Computed values

r2SCAN+rVV10 run on BaSnS3 in Cmcm finished: energy above hull = 80 meV/atom, cohesive energy = 4.28 eV/atom, density = 4.79 g/cm³, formation energy with spin-orbit coupling = -1.289 eV/atom; vs experiment: BaSnS3 (monoclinic): density = 4.14 g/cm³ (experimental)